Computed values

## a parallel bilayer of MgI2 with its upper layer shifted 5/12 of the cell's long diagonal from AbC CaB stacking, sites lettered from the bottom, anions in capitals, AbC AbC is at 1/3
r2SCAN+rVV10 results
remark: not checked against measurements
interlayer sliding energy measured from the AbC AbC registry: 8.05 meV per unit cell
perpendicular distance between facing atomic planes of neighbouring layers: 3.661 Å

## parallel bilayer of CdI2-type ZnCl2 on HfS2 with its upper layer shifted 1/6 of the cell's long diagonal from AbC CaB stacking, sites lettered from the bottom, anions in capitals, strained to a common lattice, AbC AbC is at 1/3
r2SCAN+rVV10 results
remark: not checked against measurements
interlayer sliding energy measured from the AbC AbC registry: 37.11 meV per unit cell
perpendicular distance between facing atomic planes of neighbouring layers: 3.403 Å
Δφ (electrostatic potential in vacuum, above minus below): 85.5 mV

## parallel bilayer of CdCl2 in AbC CaB stacking, sites lettered from the bottom, anions in capitals
DFT-LDA results
remark: not checked against measurements
interlayer sliding energy measured from the AbC AbC registry: 44.27 meV per unit cell
perpendicular distance between facing atomic planes of neighbouring layers: 3.526 Å

## bilayer of BiTeI (I-Bi-Te from the bottom) on BiTeI (Te-Bi-I from the bottom) midway between AbC AbC and AbC BcA stacking, sites lettered from the bottom, anions in capitals
r2SCAN+rVV10 results
remark: not checked against measurements
interlayer sliding energy measured from the AbC AbC registry: 17.91 meV per unit cell
perpendicular distance between facing atomic planes of neighbouring layers: 3.496 Å

## bilayer of BiTeCl (Te-Bi-Cl from the bottom) with its upper layer shifted 5/6 of the cell's long diagonal from AbC CaB stacking, sites lettered from the bottom, anions in capitals, AbC AbC is at 1/3
r2SCAN+rVV10 results
remark: not checked against measurements
interlayer sliding energy measured from the AbC AbC registry: 57.84 meV per unit cell
perpendicular distance between facing atomic planes of neighbouring layers: 3.565 Å
Δφ (electrostatic potential in vacuum, above minus below): -1944.5 mV